crystal  space group  case  theory  remark  result
TaZrHfSe6  R3  -  HSE06+D3(BJ)  -  electronic DOS in a window of about ±0.2 eV centered on the Fermi energy 0.316 states/eV per atom
VNbB(100)  I4/mmm  8.2 Å film  PBEsol  -  electronic DOS in a window of about ±0.2 eV centered on the Fermi energy 0.756 states/eV per atom
SnZrHf(001)  P4/nmm  7.9 Å film  HSE03  -  electronic DOS in a window of about ±0.2 eV centered on the Fermi energy 0.471 states/eV per atom
GaMnMoC(11-20)  P-3m1  7.4 Å film  PBEsol  -  electronic DOS in a window of about ±0.2 eV centered on the Fermi energy 0.570 states/eV per atom; spin polarisation near the Fermi level -9.95 %; largest atomic spin magnetic moment 2.286 Bohr magnetons
Al5Ni4Ru  C2/m  -  HSE06  -  electronic DOS in a window of about ±0.2 eV centered on the Fermi energy 0.325 states/eV per atom
CuNiBa2  R3m  -  PBEsol  -  electronic DOS in a window of about ±0.2 eV centered on the Fermi energy 1.008 states/eV per atom; average Fermi velocity 2.682 10⁵ m/s; shear modulus (VRH average) 7.29 GPa; isotropic Young's modulus in the Voigt–Reuss–Hill (VRH) scheme 19.34 GPa; second-order elastic constant C11 45.32 GPa; second-order elastic constant C12 17.38 GPa
Hf3SiN  -  (110) thin film, about 10 Å thick (on the ordered crystal's own axes), with Zr for the outermost Hf  PBEsol  -  electronic DOS in a window of about ±0.2 eV centered on the Fermi energy 0.802 states/eV per atom
RhAs  Pnma  -  r2SCAN  -  electronic DOS in a window of about ±0.2 eV centered on the Fermi energy 0.439 states/eV per atom
IrMnLiO6(11-20)  P312  7.5 Å film  PBEsol  -  electronic DOS in a window of about ±0.2 eV centered on the Fermi energy 0.383 states/eV per atom; spin polarisation near the Fermi level 77.70 %; largest atomic spin magnetic moment 2.223 Bohr magnetons
NiCo3(111)  Pm-3m  4.0 Å film  rev-vdW-DF2  -  electronic DOS in a window of about ±0.2 eV centered on the Fermi energy 1.177 states/eV per atom; spin polarisation near the Fermi level -75.51 %; largest atomic spin magnetic moment 1.667 Bohr magnetons
AlAg6  -  (101) thin film, about 9 Å thick ({771} on the underlying cubic axes)  HSE06  doubtful  electronic DOS in a window of about ±0.2 eV centered on the Fermi energy 0.260 states/eV per atom
Sn2Au2Sr(010)  P21/m  9.2 Å film  PBEsol  -  electronic DOS in a window of about ±0.2 eV centered on the Fermi energy 0.494 states/eV per atom
In2PdCa  -  (001) thin film, about 8 Å thick, with Al for the outermost In  PBEsol  doubtful  electronic DOS in a window of about ±0.2 eV centered on the Fermi energy 0.512 states/eV per atom
Ir3HfSc2(110)  P4/mmm  6.6 Å film  vdW-DF3-opt2  doubtful  electronic DOS in a window of about ±0.2 eV centered on the Fermi energy 0.669 states/eV per atom
Ta3W4Mo  P4/mmm  (110) surface, 11.3 Å film  HSE06  -  electronic DOS in a window of about ±0.2 eV centered on the Fermi energy 0.515 states/eV per atom
BiSn2Au  R3m  -  PBEsol  -  electronic DOS in a window of about ±0.2 eV centered on the Fermi energy 0.570 states/eV per atom; average Fermi velocity 8.344 10⁵ m/s